* A-La$_2$O$_3$, nearest-neighbor Ge$_{\mathrm{La}}$–Al$_{\mathrm{La}}$ pair, charge 0, spin 1/2, about C1 symmetry, nucleus: O with 1 Ge at 1.83 Å, 1 Al at 1.86 Å and 2 La at 2.63 to 2.64 Å, 1.83 Å from the atom with the most spin: hybrid DFT (HSE06) (remark: this charge is never the stable one) net p spin on the atom (in its PAW sphere) 0.062 electrons
* wurtzite AlN in P63mc, Zr on Al's site next to interstitial H, charge +1, spin 1/2, about Cs symmetry, nucleus: N with 3 Al at 1.90 to 1.92 Å and 1 Zr at 2.09 Å, 2.19 Å from the atom with the most spin: hybrid DFT (HSE06) (remark: this charge is never the stable one) net p spin on the atom (in its PAW sphere) 0.036 electrons
* BN in F$\bar{4}$3m, No. 216, nearest-neighbor v$_{\mathrm{B}}$–S$_{\mathrm{N}}$ pair, charge -1, spin 1/2, about C3v symmetry, nucleus: N with 3 B at 1.49 to 1.51 Å, 2.35 Å from the atom with the most spin, mean of 3 alike: hybrid DFT (HSE06) net p spin on the atom (in its PAW sphere) 0.113 electrons
* wurtzite GaN in P63mc, Mg on Ga's site next to Mg on Ga's site, charge -1, spin 1/2, about Cs symmetry, nucleus: N with 2 Ga at 1.93 Å and 2 Mg at 2.10 to 2.14 Å, with the most spin: hybrid DFT (HSE06) net p spin on the atom (in its PAW sphere) 0.469 electrons
* alpha-quartz O$_2$Si in P3$_2$21, No. 154, nearest-neighbor Zr$_{\mathrm{Si}}$–S$_{\mathrm{O}}$ pair, charge +3, spin 1/2, about C1 symmetry, nucleus: O with 2 Si at 1.62 to 1.63 Å, 2.77 Å from the atom with the most spin: hybrid DFT (HSE06) net p spin on the atom (in its PAW sphere) 0.028 electrons
* corundum (Al$_2$O$_3$), nearest-neighbor Zn$_{\mathrm{Al}}$–Zn$_{\mathrm{Al}}$ pair, charge -1, spin 1/2, about C1 symmetry, nucleus: O with 2 Al at 1.86 to 1.96 Å and 2 Zn at 1.96 to 2.08 Å, with the most spin: hybrid DFT (HSE06) (remark: HSE06, which gave the structure, may spread the hole too far) net p spin on the atom (in its PAW sphere) 0.415 electrons
* MgO, nearest-neighbor Sc$_{\mathrm{Mg}}$–F$_{\mathrm{O}}$ pair, charge 0, spin 1, about Cs symmetry, nucleus: O with 6 Mg at 2.10 to 2.14 Å, 3.59 Å from the atom with the most spin, mean of 2 alike: hybrid DFT (HSE06) (remark: the ground state is unsure) net p spin on the atom (in its PAW sphere) 0.008 electrons
* HfO$_4$Zr in Pc, No. 7, nearest-neighbor N$_{\mathrm{O}}$–N$_{\mathrm{O}}$ pair, polar orthorhombic phase, Hf and Zr in alternate (001) planes, charge -1, spin 1/2, on the O site with 2 Hf and 1 Zr at a mean 2.11 Å and the O site with 2 Hf and 2 Zr at a mean 2.19 Å, about C1 symmetry, nucleus: O with 2 Hf at 2.04 to 2.16 Å and 1 Zr at 2.15 Å, 2.68 Å from the atom with the most spin: hybrid DFT (HSE06) (remark: this charge is never the stable one) net p spin on the atom (in its PAW sphere) 0.035 electrons